Simulation summary

crystal; case; theory; remark; result
otherwise clean Si(001)-2×1 with rebonded SB steps; "reaction SiH2Cl* → SiHCl* + H* (decomposition of an adsorbed fragment; the group's H moves to a surface Si atom that is two bonds from its site, and its Si atom bonds to a surface Si atom that is bonded to its site) at two neighbouring rebonded atoms at a step's foot (Si-SiH2Cl and Si-Cl), 4.73 nm² cell"; transition-state theory on rev-vdW-DF2//r2SCAN+rVV10; "r2SCAN+rVV10 missed its lab check on barriers; a bare dimer is flat rather than buckled in some state; its electronic state is in doubt; the steps were kept buckled, though a level form with spins is lower in some methods"; "log10 of k in 1/s for the activated step at a temperature of 400 °C 8.6; log10 of k in 1/s for the activated step at a temperature of 600 °C 9.6; log10 of k in 1/s for the activated step at a temperature of 800 °C 10.2; log10 of k in 1/s for the activated step at a temperature of 1000 °C 10.7"
a-SiO2 with 4.1 F atoms/nm²; etch step (*O)2SiF2 + HF(g) + H2O(g) → (*O)SiF3 + *OH + H2O(g) (HF breaking the Si-O back bond, with H2O as the proton's relay), at the Si that starts bonded to F at 1.56, F at 1.58, O at 1.60 and O at 1.61 Å, whose 1.61 Å bond breaks, 1.45 nm² cell; transition-state theory on HSE06-D3(BJ)//r2SCAN+rVV10 with a ωB97M-V cluster correction; "r2SCAN+rVV10 missed its lab check on barriers; one patch of a glass that a learned potential made; one site of one small amorphous model; the products lie above the transition state; the surface is metastable, as it has a lower form"; "log10 k (k in s⁻¹, reaction from the adsorbed state, 25 °C) 4.9; log10 k (k in s⁻¹, reaction from the adsorbed state, 250 °C) 7.3; log10 k (k in s⁻¹, reaction from the adsorbed state, 600 °C) 8.5"
strained Si(001)-2x1:H (+3.0% in-plane, negative for compression); "reaction Ge (second layer) + Si (top layer) → Ge (top layer) + Si (second layer) (direct exchange between the top two layers; the two bonded atoms swap places directly, with no adatom or vacancy to help), 2.51 nm² cell"; transition-state theory on RPBE//r2SCAN+rVV10; not checked against measurements; "log10 of k in 1/s for the activated step at a temperature of 400 °C -10.1; log10 of k in 1/s for the activated step at a temperature of 600 °C -4.5; log10 of k in 1/s for the activated step at a temperature of 800 °C -1.0; log10 of k in 1/s for the activated step at a temperature of 1000 °C 1.4"